| Formula | Space group | Functional | Remark | Energy of mixing from WO2Cl2 and MoO2Cl2 in the Pmc21 structure [meV/atom] |
|---|---|---|---|---|
| ordered Mo₀.₅W₀.₅O₂Cl₂ | #6 | SevenNet-l3i5 (machine-learned potential) | doubtful: it includes the strain energy of another functional's geometry | 4.158 |